Calculated properties

According to r²SCAN and r²SCAN+rVV10, RbDyS2 in No. 166 has a highest LO frequency of the IR-active modes of 297 cm⁻¹.